{"formula": "Y4ZrN5", "sg": "No. 87", "xc": "r2SCAN", "permittivity at 633 nm (ε1)": 3.0, "permittivity at 633 nm (ε2)": 0.38}
{"formula": "LaIr4B4", "sg": "No. 86", "xc": "r2SCAN", "elastic constant (C11) [GPa]": 345, "elastic constant (C12) [GPa]": 167, "elastic constant (C13) [GPa]": 188, "elastic constant (C33) [GPa]": 415, "elastic constant (C44) [GPa]": 91.5, "elastic constant (C66) [GPa]": 95.0}
{"formula": "ZnGeP", "sg": "No. 12", "xc": "r2SCAN", "computed band gap [eV]": 0.08}
{"formula": "Sr2Ag3", "sg": "No. 71", "xc": "r2SCAN", "electrons per atom (filled shells, Ag 4d)": 9.9, "band centre from the Fermi level (filled shells, Ag 4d) [eV]": -4.90}
{"formula": "Rb2(OH)Br", "sg": "No. 11", "xc": "HSE06", "computed band gap [eV]": 5.05}
{"formula": "Ca2SnSbO6", "sg": "P21/m", "xc": "r2SCAN", "permittivity at 633 nm (ε1)": 2.6, "permittivity at 633 nm (ε2)": 5.7}
{"formula": "BaP4Te2", "sg": "Pnma", "xc": "r2SCAN+rVV10", "electron mass (along c) [m_e]": 0.42, "electron mass (along b) [m_e]": 0.61, "electron mass (along a) [m_e]": 0.94}
{"formula": "filled skutterudite NdRu4Sb12", "case": "antimony-121 Mössbauer spectra", "xc": "r2SCAN", "isomer shift against InSb (Sb) [mm/s]": -0.29, "quadrupole coupling (Sb) [mm/s]": 8.38, "field gradient Vzz (Sb) [×10²¹ V/m²]": -19.1, "field gradient's asymmetry (Sb)": 0.42}
{"formula": "Tl2Cu3(SeO3)6", "sg": "No. 2", "xc": "r2SCAN", "elastic constant (C11) [GPa]": 65.7, "elastic constant (C12) [GPa]": 27.1, "elastic constant (C13) [GPa]": 28.7, "elastic constant (C22) [GPa]": 46.5, "elastic constant (C23) [GPa]": 13.0, "elastic constant (C33) [GPa]": 48.0}
{"formula": "TaRe3Be8", "sg": "No. 156", "xc": "r2SCAN", "mean Bader charge (Ta) [e]": 0.87, "mean Bader charge (Re) [e]": -3.03}
{"formula": "YNbSn", "sg": "P4/nmm", "xc": "r2SCAN", "nearest neighbours (Nb–Sn) [Å]": 2.92, "nearest neighbours (Y–Sn) [Å]": 3.08}
{"formula": "C11H10N2O3", "sg": "P21/m", "xc": "r2SCAN+rVV10", "mean electron mass [electron masses]": 3.70}